DFT results

D03 AlCu3, +1.5% uniaxial strain parallel to [111] | PET-OMat-S (machine-learned potential) | energy relative to the unstrained cell: 2.000 meV/atom | uniaxial stress, positive in tension: 3.398 GPa
HgMgTeSe (space group Cm) | PET-MAD-S 1.6 (machine-learned potential) | formation energy: -0.76 eV/atom
CaCuAl intermetallic (space group P-6m2) | r2SCAN meta-GGA | density of states within about 0.2 eV of the Fermi level: 0.573 states/eV per atom | mean Fermi velocity: 6.728 10⁵ m/s | Drude plasma energy (mean over directions): 6.320 eV | Drude plasma energy (in the basal plane): 6.479 eV | Drude plasma energy (along c): 5.989 eV | resistivity times mean free path, ρλ (mean over directions): 9.855 10⁻¹⁶ Ω m²
magnesium platinum hydride MgPtH4 (space group Immm) | HSE06 hybrid DFT | calculated band gap: 0.00 eV
ZrPd2Ga intermetallic (space group Fm-3m) | DFT-LDA | formation energy: -0.77 eV/atom
strontium calcium indium carbide Sr2CaInC (space group P4/mmm) | r2SCAN meta-GGA | density: 3.745 g/cm³ | mean distance to the nearest neighbour: 2.859 Å | lattice constant a: 5.450 Å | lattice constant c: 5.109 Å | mean distance from the C site to its 6 nearest neighbours: 2.668 Å
In3Zn3Pt2PdZr3 (space group Imm2) | HSE06 hybrid DFT | calculated band gap: 0.00 eV
FeB-type TiSi (space group Pnma), +1.12% shear strain between [100] and [010] | r2SCAN meta-GGA | lowest optical phonon at the zone centre (negative if imaginary): 174.1 cm⁻¹